Calculated properties

amorphous TiO2 film surface with an areal OH density of 4.1/nm², MoOF4 adsorbed, 1.46 nm² slab cell, gas phase at 10 Pa by transition-state theory on HSE06-D3(BJ)//r2SCAN+rVV10 (remark: not checked against measurements; one patch of a glass that a learned potential made) -> log10 of the equilibrium fractional coverage by the intact molecule, ignoring reactions (250 °C) -1.8
amorphous SiO2 film surface with an areal OH density of 4.1/nm², MoCl5 adsorbed on a full inhibitor layer of butyl(dimethylamino)dimethylsilane (bound by SiMe2(nBu)(NMe2) + H* → SiC6H15* + C2H7N; 2.1 per nm²), less one molecule per cell,, 1.45 nm² slab cell, gas phase at 10 Pa by transition-state theory on HSE06-D3(BJ)//r2SCAN+rVV10 (remark: not checked against measurements; one patch of a glass that a learned potential made; the slab has a lower form; with estimated vibrations) -> log10 of the equilibrium fractional coverage by the intact molecule, ignoring reactions (400 °C) -7.0
W (110), bare, bis(cyclopentadienyl)dimethylhafnium adsorbed on a full inhibitor layer of butanethiol (bound by BuSH → C4H9* + S* + ½ H2; 2.7 per nm²), 1.48 nm² slab cell, gas phase at 10 Pa by transition-state theory on r2SCAN+rVV10 (remark: not checked against measurements; with estimated vibrations) -> log10 of the equilibrium fractional coverage by the intact molecule, ignoring reactions (250 °C) -7.3
hydroxylated m-ZrO2(-111), bridging OH coverage 4.5 nm⁻², bis(ethylcyclopentadienyl)ruthenium adsorbed on a full inhibitor layer of acetic acid (bound by AcOH + OH* → C2H3O2* + H2O; 4.5 per nm²), less one molecule per cell,, 1.33 nm² slab cell, gas phase at 10 Pa by transition-state theory on HSE06-D3(BJ)//r2SCAN+rVV10 (remark: not checked against measurements; with estimated vibrations) -> log10 of the equilibrium fractional coverage by the intact molecule, ignoring reactions (250 °C) -3.2
Cl/Si0.5Ge0.5(100)-(2×1) (two Cl per dimer, one on each atom), PCl3 adsorbed, 1.22 nm² slab cell, gas phase at 10 Pa by transition-state theory on HSE06-D3(BJ)//r2SCAN+rVV10 (remark: not checked against measurements; one random arrangement of the alloy) -> log10 of the equilibrium fractional coverage by the intact molecule, ignoring reactions (250 °C) -9.0
amorphous HfO2 with 6.7 OH per nm², WCl5 adsorbed, 1.19 nm² cell, gas at 10 Pa by transition-state theory on ωB97M-V//r2SCAN+rVV10 (remark: not checked against measurements; includes a rearrangement of the surface; one patch of a glass that a learned potential made) -> log10 of the equilibrium fractional coverage by the intact molecule, ignoring reactions (250 °C) 0.0
β-Si3N4(0001) with 6.0 OH and 6.0 NH per nm², carrying the product of O-H* + MoF6 → O-MoF5* + HF, H2 adsorbed, 1.50 nm² slab cell, gas phase at 10 Pa by transition-state theory on HSE06-D3(BJ)//r2SCAN+rVV10 (remark: not checked against measurements; the slab has a lower form) -> log10 of the equilibrium fractional coverage by the intact molecule, ignoring reactions (250 °C) -7.7
Ru (0001), bare, (cyclopentadienyl)tris(dimethylamido)hafnium adsorbed on a full inhibitor layer of butylphosphonic acid (bound by BuPO3H2 → PC4H10O3* + ½ H2; 5.7 per nm²), 1.57 nm² slab cell, gas phase at 10 Pa by transition-state theory on r2SCAN+rVV10 (remark: not checked against measurements; the reference layer relaxed to a lower form; with estimated vibrations) -> log10 of the equilibrium fractional coverage by the intact molecule, ignoring reactions (250 °C) -8.9
Mo (110), bare, pyridine adsorbed, 1.12 nm² slab cell, gas phase at 10 Pa by transition-state theory on rev-vdW-DF2//r2SCAN+rVV10 (remark: this method missed its lab check on desorption) -> log10 of the equilibrium fractional coverage by the intact molecule, ignoring reactions (250 °C) 0.0
Cu (111), bare, Hf(NO3)4 adsorbed on a full inhibitor layer of acetylacetone (enol) (bound by Hacac → C5H7O2* + ½ H2; 2.7 per nm²), less one molecule per cell,, 1.48 nm² slab cell, gas phase at 10 Pa by transition-state theory on optB88-vdW//r2SCAN+rVV10 (remark: not checked against measurements; with estimated vibrations) -> log10 of the equilibrium fractional coverage by the intact molecule, ignoring reactions (250 °C) 0.0
bare TiN(100) surface, MoOF4 adsorbed on a full inhibitor layer of acetic acid (bound by AcOH → C2H3O2* + ½ H2; 5.6 per nm²), 1.78 nm² slab cell, gas phase at 10 Pa by transition-state theory on rev-vdW-DF2//r2SCAN+rVV10 (remark: not checked against measurements; each molecule is taken to wait as the bound ion; its electronic state is in doubt; the adsorbed precursor is ionized, so this holds only at about one per cell; with estimated vibrations) -> log10 of the equilibrium fractional coverage by the intact molecule, ignoring reactions (400 °C) -4.8
amorphous Si2N2O with 1.7 NH2, 3.4 OH and 3.4 NH per nm², SiHCl3 adsorbed, 1.18 nm² cell, gas at 10 Pa by transition-state theory on optB88-vdW//r2SCAN+rVV10 (remark: not checked against measurements; includes a surface proton's move; one patch of a glass that a learned potential made; the slab has a lower form) -> log10 of the equilibrium fractional coverage by the intact molecule, ignoring reactions (250 °C) -9.2
amorphous Ta2O5 with 4.7 OH per nm², MoO2Br2 adsorbed, 1.27 nm² cell, gas at 10 Pa by transition-state theory on optB88-vdW//r2SCAN+rVV10 (remark: not checked against measurements; includes a surface proton's move; one patch of a glass that a learned potential made; the slab has a lower form) -> log10 of the equilibrium fractional coverage by the intact molecule, ignoring reactions (250 °C) -1.2
amorphous Al2O3 film surface with an areal OH density of 7.2/nm², isopropoxodimethylaluminium adsorbed on a full inhibitor layer of acetic acid (bound by AcOH + OH* → C2H3O2* + H2O; 5.4 per nm²), less one molecule per cell,, 1.11 nm² slab cell, gas phase at 10 Pa by transition-state theory on ωB97M-V//r2SCAN+rVV10 (remark: not checked against measurements; one patch of a glass that a learned potential made; the reference layer relaxed to a lower form; the slab has a lower form; with estimated vibrations) -> log10 of the equilibrium fractional coverage by the intact molecule, ignoring reactions (250 °C) -1.0